When ordered Ga0.25Al0.75N in #215 (+1.6% (001) biaxial strain) is calculated with DFT (PBEsol) (remark: without LO-TO splitting), the top zone-centre optical mode is 696 cm^-1.
When Cu4Au3 in #44 (-2% (001) biaxial strain) is calculated with EAM (force field) (remark: doubtful: it relaxed to a cell whose proportions differ from the given one's by over 8%), the average volume per atom is 14 Å3/atom.
We ran DFT-LDA on NbW in #221 (at 16 GPa) and found that its average volume per atom is 15 Å3/atom.
When Rh3Si2 in #164 is calculated with LAK, the electronic DOS in a window of about ±0.2 eV centered on the Fermi energy is 0.244 states/eV per atom.
When anti-CdCl2-type cesium oxide (-3.6% (0001) biaxial strain) is calculated with MS2, the average electron effective mass is 0.41 m0.
We ran SevenNet-0+D3(BJ) (machine-learned potential) on BiAuAsI in #160 and found that its E_form is -0.1 eV/atom.
We ran PBE+U on In2Zn2Co2O7 in #194 and found that its highest spin moment of any atom is 2.710 μB.
We ran DFT (PBE) on an atomically thin sheet of indium monotelluride and found that its ionization energy is 5.4 eV.